DFT results

bare β-Si3N4(0001), N atom (in C6H17N2Si; bonded to 2 C and Si, and to Si of the surface; N-C 1.49 to 1.50 Å, N-Si 2.14 Å, N-surface Si 1.80 Å) of reacted SiMe2(NMe2)2 (split into C6H17N2Si (on N and Si) and H (on N)), coverage 0.67 per nm² by PBEsol ΔSCF on r2SCAN+rVV10 geometries (remark: not checked against measurements; the surface is metastable, as it has a lower form; other products may be lower) → core-level N 1s binding-energy shift (relative to N bonded to 2 C and Si in gaseous SiMe2(NMe2)2) 1.44 eV
amorphous HfO2 with 6.7 OH per nm², N atom (bonded to H and 2 C, and to Hf of the surface) of intact adsorbed HNEtMe, coverage 0.84 per nm² by PBEsol ΔSCF on r2SCAN+rVV10 geometries (remark: not checked against measurements; one small patch, and a learned potential made the glass) → core-level N 1s binding-energy shift (relative to N bonded to H and 2 C in gaseous HNEtMe) -0.22 eV
silanol-terminated SiO₂ (α-cristobalite, (101) face) with 4.9 single ≡Si–OH sites per nm², N atom (in C6H18N3Zr; bonded to 2 H and Zr; accepting an H bond from O) of the adsorbed product of the step O-Zr(NEtMe)3* + NH3 → O-Zr(NH2)(NEtMe)2* + HNEtMe (earlier: Zr(NEtMe)4 binds at O-H and loses NEtMe as HNEtMe), coverage 0.61 per nm² by r2SCAN ΔSCF on r2SCAN+rVV10 geometries (remark: not checked against measurements; the product may have lower forms) → core-level N 1s binding-energy shift (relative to N bonded to 3 H in gaseous NH3) -2.18 eV, initial-state part of the N 1s shift (relative to N bonded to 3 H in gaseous NH3) 0.13 eV, final-state (screening) part of the N 1s shift (relative to N bonded to 3 H in gaseous NH3) -2.31 eV
wurtzite GaN (P63mc), Ge on Ga's site next to Sc on Ga's site, charge +1, atom: N with 1 Ge at 1.86 Å, 2 Ga at 1.97 to 1.98 Å and 1 Sc at 2.10 Å, 1.9 Å from the defect by HSE06 ΔSCF on r2SCAN geometries (remark: such values missed their lab check) → core-level N 1s binding-energy shift (relative to the perfect crystal) 0.58 eV